compound, space group, case, theory, E_vac − E_VBM [eV]
SrHN, Pnma, "(110) surface, 10.4 Å film", vdW-DF-cx, 3.10
B4CO4, I-4, "(110) surface, 4.0 Å film", r²SCAN+D4, 7.79